Simulation summary

Task: estimate the r²SCAN on r²SCAN+rVV10 geometries result for a surface Ti atom (bonded to 5 O, and to F of the adsorbate; 0.8 Å below the adsorbate-free surface's top heavy atom) beside intact adsorbed HF on bare anatase-phase TiO$_{2}$ (101) substrate (coverage 0.86 per nm²).
Answer: Bader atomic charge q(Ti) in the electronic ground state 2.29 e and atoms-in-molecules (AIM) charge on Ti with the core vacancy present and its charge counted 2.10 e

Q: What does r2SCAN give for a Ti atom (bonded to 6 N at 1.98 to 2.37 Å; bonded to the added N; in the electrode's outer plane) at N on O's site (1.9 Å into the amorphous SiO2 from the electrode's outer plane) in a stack of amorphous SiO$_{2}$ sandwiched between TiN(001) electrodes with 1.7 additional O atoms/nm² (remark: one small model of the interface)?
A: The net atomic charge of Ti from Bader analysis of the ground state is 1.95 e.